Simulation summary

formula	space group	case	method	remark	calculated band gap [eV]	experiment
ScBiAl₂O₆	P4/mmm, No. 123	-	HSE06 hybrid DFT	-	3.44	-
Ni₅CuSn₆	P3̄m1, No. 164	-	WC	-	0.00	-
NbMoRu6	P4/mmm	-	r2SCAN meta-GGA	-	0.00	-
Cu₂InGaSe₄	I4̄, No. 82	-	HSEsol	-	1.00	-
TiZrS2Se2	P3m1	-	HSE06 hybrid DFT	doubtful: the step to a band edge, which was taken from another method's bands, may not hold here	0.48	-
Ge₅C₃	P4̄3m, No. 215	uniaxial strain ∥ [001]: +2%	B3LYP	-	0.55	-
2H-WSe₂	-	-1.2% (0001) biaxial strain	PBE+D3(BJ)	-	0.87	unstrained WSe2 (P63/mmc): band gap 1.16 eV (single crystal, indirect, photocurrent spectroscopy)
WO₃	Pm3̄m, No. 221	-	HSE06@PBE	-	2.17	WO3 (phase not stated): band gap 2.8 eV (indirect, approximate)
W₃MoGeSi₇	Cm, No. 8	+2.4% (001) biaxial strain	r2SCAN meta-GGA	-	0.00	-
BaCd2PAs	P4mm	-	HSE06 hybrid DFT	-	1.00	-
GaAl₇N₈	P3m1, No. 156	-	DFT-LDA	-	3.40	-
Zn₆SeTe₅	P3m1, No. 156	uniaxial strain ∥ [11̄00]: +1%	HSE06@PBE	-	1.50	-
Sn₂GeSi	P4̄m2, No. 115	-	r2SCAN meta-GGA	-	0.27	-
HfZrO₄	Pmmn, No. 59	+0.8% (001) biaxial strain	DFT (PBE)	-	4.05	-
Ti3Pt3GeSi2	P-6	on the lattice of Ti3Co3GeSi2	BLYP	-	0.00	-
L12 Fe₃Pt	Pm3̄m, No. 221	+1.2% (001) biaxial strain	DFT (PBEsol)	-	0.00	-